{"compound": "tetragonal Rh2LaCaN2", "space_group": "P-4m2, #115", "method": "r2SCAN", "elastic constant (C11) [GPa]": 340, "elastic constant (C12) [GPa]": 81.1, "elastic constant (C13) [GPa]": 62.0, "elastic constant (C33) [GPa]": 137, "elastic constant (C44) [GPa]": 34.2, "elastic constant (C66) [GPa]": 26.1}
{"compound": "Y2MgCo2", "space_group": "Immm", "method": "r2SCAN", "elastic constant (C11) [GPa]": 109, "elastic constant (C12) [GPa]": 44.6, "elastic constant (C13) [GPa]": 59.0, "elastic constant (C22) [GPa]": 110, "elastic constant (C23) [GPa]": 29.4, "elastic constant (C33) [GPa]": 97.2}
{"compound": "triclinic V13BaO18", "space_group": "P1, #1", "method": "r2SCAN+U", "elastic constant (C11) [GPa]": 239, "elastic constant (C12) [GPa]": 97.1, "elastic constant (C13) [GPa]": 116, "elastic constant (C22) [GPa]": 280, "elastic constant (C23) [GPa]": 98.9, "elastic constant (C33) [GPa]": 261}
{"compound": "Ti5SnN", "space_group": "Immm", "method": "r2SCAN", "elastic constant (C44) [GPa]": 62.6, "elastic constant (C55) [GPa]": 109, "elastic constant (C66) [GPa]": 60.7}